formula	space group	case	theory	remark	surface energy σ [J m⁻²]
tetragonal RhPt2Zn (100) surface	I4/mmm	slab thickness = 7.7 Å	DFT-HSE06	doubtful: it includes the strain energy of another functional's geometry	2.00